DFT results

1. C at the Σ3 (112)[1-10] symmetric tilt grain boundary in fcc Ir, interstitial, 5.52 solute atoms per nm²: LAK + Landauer transport (remark: the same calculation in r2SCAN missed its lab check on pure metals' clean boundaries; the solute changed the boundary's structure; may not be converged) specific resistance added to the clean boundary's 0.040 fΩ m², specific resistance 0.643 fΩ m², mean electron reflection probability 55.9 %, Landauer conductance per area 0.8690 ×10¹⁵ S/m²